optB88-vdW//rev-vdW-DF2 gives the BO adsorbate on Ru(0001) (remark: the same calculation in rev-vdW-DF2 missed its lab check) a formation energy taking BH$_{3}$(g), H$_{2}$O(g) and H$_{2}$(g) as reference states of -2.15 eV.

r2SCAN+rVV10 predicts that the reaction SiHCl3(g) → SiCl3* + H* (dissociative adsorption; SiCl3 goes to the Si atom and H to the C atom) at an atom of a step's edge and a top atom bonded to it (bare C and bare Si) on stepped 4H-SiC(0001) surface with bilayer steps, H-terminated except at the reaction site (slab model with a 2.62 nm² lateral cell) has a d_Si-Si (new bond, final state) of 2.41 Å and a H-C bond length of the newly formed bond in the product of 1.10 Å.

rev-vdW-DF2 predicts that the reaction CH3N(CH3)CH2CHN(CH2)CH3* → CH3N(CH3)CH2CN(CH2)CH3* + H* on Al/Co-terminated CoAl(110) (remark: not checked against measurements) has a reaction energy at infinite separation of the adsorbed species of -0.27 eV.

B2GP-PLYP-D3(BJ)//ωB97X-D3(BJ) predicts that the gas-phase dissociative electron attachment e⁻ + HfCl4(SMe2) → HfCl4⁻ + Me2S (remark: not checked against measurements) has a thermodynamic threshold (T = 0 K) of -0.18 eV.

DFT-HSE06 gives the complex formed by a Zn antisite on the Ga site and a Zn antisite on the Ga site in monoclinic IGZO (InGaZnO$_{4}$) (space group #10) (ordered cation arrangement, most stable geometry at each charge q) (remark: the supercell may bias an open shell's anisotropy; not checked against measurements) a variation in defect formation energy with Fermi level at the top of the valence band, charge state +1, isotropic volume change of -1.5% of 169 meV, a variation in defect formation energy with Fermi level at the top of the valence band, charge state +1, isotropic volume change of +1.5% of -175 meV, a change in defect formation energy at -2% biaxial strain in the (001) plane for charge state +1, with the Fermi level at the VBM of 150 meV, a change in defect formation energy at +2% biaxial strain in the (001) plane for charge state +1, with the Fermi level at the VBM of -85 meV, a ΔE$_{f}$ (q = +1, E$_{F}$ = E$_{VBM}$) at -1% strain under uniaxial stress along [100] of 7 meV and a ΔE$_{f}$ (q = +1, E$_{F}$ = E$_{VBM}$) at +1% strain under uniaxial stress along [100] of -7 meV.

RPBE//rev-vdW-DF2 predicts that the Mo(110) surface reaction MoO((CH$_{3}$)$_{3}$CN) → MoO + (CH$_{3}$)$_{3}$CN (all species adsorbed) (remark: a ligand is bound by another atom than usual; no saddle, and the path may rise further) has a barrier along the proposed path, relative to the adsorbed reactant of 0.33 eV.

r2SCAN+rVV10 predicts that the reaction CH3* + H* → CH4(g) (recombinative desorption) at two neighbouring top atoms (Ga-CH3 and Ga-H) on otherwise H-covered GaN(0001), with one In atom in the nearest like top site that isn't bonded to the site (H on three top atoms in four, 1.05 nm² cell) has an E$_{ZPE}$(TS) − E$_{ZPE}$(initial state) of -0.08 eV and a change in the reaction energy on including ZPE, with the products fully separated of 0.01 eV.

r2SCAN+rVV10 gives P42/nmc tetragonal ZrO$_{2}$, Mg on 3.12% of cation sites, compensating O vacancies on 1.56% of O sites (in-plane lattice fixed to the polar phase's (001) plane at -1% biaxial strain, most stable orientation of this phase, one Zr$_{31}$MgO$_{63}$ special quasirandom structure) a cell volume per cation of 33.23 Å3 and an in-plane film stress, averaged over the two in-plane directions (tensile > 0) of -2.6 GPa.

DFT-r2SCAN gives an In atom (bonded to 6 O; to 5 O without the defect; 2.84 Å from the defect) at an O vacancy holding one H (charge -1; as H on metal; the missing O was bonded to 4 In; nearest metals In at 1.8 Å, In at 2.0 Å, In at 2.6 Å, In at 2.8 Å and In at 3.4 Å) in amorphous In-Ga-Zn oxide (In:Ga:Zn = 4:1:1) (remark: not checked against measurements; a learned potential made the glass; it may ionize in a larger cell; metals trap two of the electrons, and in HSE06 such forms are almost never as stable as charge +1; without the cell's charged background, about 0.2 eV higher per unit of positive charge; with the core hole its sign may differ) an initial-state ΔBE(In 1s) vs. the In mean in the defect-free film of 0.40 eV and an initial-state indium 1s core-electron binding energy minus that of the same atom without the defect of 0.43 eV.

DFT-HSE06 gives a Ga antisite on the N site in gallium nitride (GaN) (Q = -1, S = 1/2, point group ~Cs) a net spin magnetization summed over all Ga sites of 0.68 electrons and a net spin magnetization summed over all N sites of 0.33 electrons.

ωB97M-V//ωB97X-D3(BJ) gives gaseous NiOI (name: iodooxonickel) (remark: not checked against measurements; spin-contaminated; lacks the spin-orbit correction) an AIE (cation rearranges) of 9.34 eV.

RPBE predicts that a single Ru adatom on one layer of pseudomorphic Mo on W(110) (remark: not checked against measurements; the added element's arrangement is assumed) has an E$_{a}$ for hopping along the fast-diffusion direction of 0.690 eV.

TASK on r2SCAN geometries gives 4H-SiC (P63mc) with P on 2.78% of the C sites (1.3×10²¹ cm⁻³) (periodic array of neutral dopants, site beside 4 Si (hexagonal), at the undoped r2SCAN lattice, site symmetry 3m, no spin-orbit coupling) (remark: the same calculation in HSE06 missed its lab check; another form is close in energy, and other methods may prefer it) a calculated Δ(E$_{C}$ − E$_{V}$) of the pristine host with the same density n of jellium-compensated electrons of -0.035 eV, an optical mass of the pristine host at the same free-electron density with compensating jellium of 0.427 m_e and an unscreened ω$_{p}$ of the jellium-compensated pristine host at equal electron concentration of 2.08 eV.

CCSD(T)//ωB97X-D3(BJ) predicts that the gas-phase dissociative electron attachment e⁻ + BH(OiPr) → BH⁻ + OiPr (remark: not checked against measurements) has a thermodynamic threshold (T = 0 K) of 4.98 eV.

rev-vdW-DF2//r2SCAN+rVV10 predicts that the reaction pyrrole → NC4H4* + H* (by N-H scission) on amorphous Al2O3 with 7.2 OH per nm² (1.11 nm² cell) (remark: r2SCAN+rVV10 missed its lab check on barriers; includes a surface proton's move; one patch of a glass that a learned potential made; the slab has a lower form) has a barrier height measured from the adsorbed state of 1.42 eV.

DFT-HSE06 predicts that N replacing O in beta-gallium oxide (+1 charged defect at the triply coordinated O position with two Ga neighbors on tetrahedral sites, N shifts off-site during optimization) has a N self-force constant along the softest principal axis of 20.9 eV/Å², a middle eigenvalue of the on-site force-constant matrix of N of 22.0 eV/Å² and an on-site force constant of N along the stiffest direction of 22.9 eV/Å².